Computed values

| Compound | Space group | Case | Functional | D(E) averaged from about 0.2 eV below to about 0.2 eV above EF [states/eV per atom] |
|---|---|---|---|---|
| PuRh3 | Pm-3m | (111) surface, 11.4 Å film | r²SCAN | 2.409 |
| SrCaGa₂ | #38 | (010) surface plane, 8.2 Å thick film | GGA-PBEsol | 0.645 |
| MgRuCoSi | F-43m | (110) surface, 6.2 Å film | BEEF-vdW | 1.013 |
| Rh₄Pd | #71 | (001) surface plane, 20.2 Å thick film | vdW-DF3-opt1 | 1.725 |